Computed values

According to DFT (r2SCAN), CaYPdPt (F-43m) has an elastic shear modulus of 34.7 GPa, a Young's modulus of 92.2 GPa, a Poisson's ratio ν of 0.33, a ρ_calc of 8.52 g cm⁻³, a bulk modulus of elasticity of 90.4 GPa and a universal anisotropy index A^U of 0.00.
According to DFT (r2SCAN), Ga7Ni5Sc (Imm2) has an elastic shear modulus of 71.0 GPa, a Young's modulus of 183 GPa, a Poisson's ratio ν of 0.29, a ρ_calc of 7.86 g cm⁻³, a bulk modulus of elasticity of 142 GPa and a universal anisotropy index A^U of 0.11.
At the DFT (r2SCAN) level, GaRh2Sc2 (Immm) shows an elastic shear modulus of 37.8 GPa, a Young's modulus of 104 GPa, a Poisson's ratio ν of 0.37, a ρ_calc of 6.96 g cm⁻³, a bulk modulus of elasticity of 132 GPa and a universal anisotropy index A^U of 2.1.
According to r2SCAN+U, CaMoO5Si (C2/c) has an elastic shear modulus of 54.6 GPa, a Young's modulus of 143 GPa, a Poisson's ratio ν of 0.31, a ρ_calc of 4.17 g cm⁻³, a bulk modulus of elasticity of 122 GPa and a universal anisotropy index A^U of 2.2.
According to r2SCAN+U, monoclinic La2MnNiO6 has an elastic shear modulus of 81.7 GPa, a Young's modulus of 211 GPa, a Poisson's ratio ν of 0.29, a ρ_calc of 6.93 g cm⁻³, a bulk modulus of elasticity of 166 GPa and a universal anisotropy index A^U of 0.12.
According to DFT (r2SCAN), CaNb2O6 (P-31m) has an elastic shear modulus of 52.1 GPa, a Young's modulus of 136 GPa, a Poisson's ratio ν of 0.30, a ρ_calc of 4.48 g cm⁻³, a bulk modulus of elasticity of 96.4 GPa and a universal anisotropy index A^U of 1.2. In the lab, CaNb2O6 (fersmite, Pbcn) shows a density of 4.79 g/cm³ (natural mineral, about 6 wt% rare-earth oxides and 2 wt% TiO2).
According to DFT (r2SCAN), C2MoNd2 (P42/mnm) has an elastic shear modulus of 68.8 GPa, a Young's modulus of 175 GPa, a Poisson's ratio ν of 0.27, a ρ_calc of 7.70 g cm⁻³, a bulk modulus of elasticity of 129 GPa and a universal anisotropy index A^U of 0.13.
At the DFT (r2SCAN) level, LaMnCoP2 (I-4m2) shows an elastic shear modulus of 50.7 GPa, a Young's modulus of 128 GPa, a Poisson's ratio ν of 0.26, a ρ_calc of 6.16 g cm⁻³, a bulk modulus of elasticity of 88.1 GPa and a universal anisotropy index A^U of 0.50.
According to DFT (r2SCAN), Cu2LaO4Y (P-3m1) has an elastic shear modulus of 29.0 GPa, a Young's modulus of 80.3 GPa, a Poisson's ratio ν of 0.38, a ρ_calc of 5.20 g cm⁻³, a bulk modulus of elasticity of 114 GPa and a universal anisotropy index A^U of 3.5.
At the DFT (r2SCAN) level, olivine-type GdGeNaO4 shows an elastic shear modulus of 43.8 GPa, a Young's modulus of 113 GPa, a Poisson's ratio ν of 0.29, a ρ_calc of 5.28 g cm⁻³, a bulk modulus of elasticity of 91.4 GPa and a universal anisotropy index A^U of 0.02.
At the DFT (r2SCAN) level, Ga2O12Se4Sr (P-1) shows an elastic shear modulus of 33.8 GPa, a Young's modulus of 85.7 GPa, a Poisson's ratio ν of 0.27, a ρ_calc of 4.66 g cm⁻³, a bulk modulus of elasticity of 58.7 GPa and a universal anisotropy index A^U of 0.69.
According to DFT (r2SCAN), Y3Ni2Si4 (C2/m) has an elastic shear modulus of 64.4 GPa, a Young's modulus of 162 GPa, a Poisson's ratio ν of 0.26, a ρ_calc of 4.98 g cm⁻³, a bulk modulus of elasticity of 108 GPa and a universal anisotropy index A^U of 0.21.